* BN, isolated sheet: DFT (PBEsol) effective mass of electrons 0.92 m0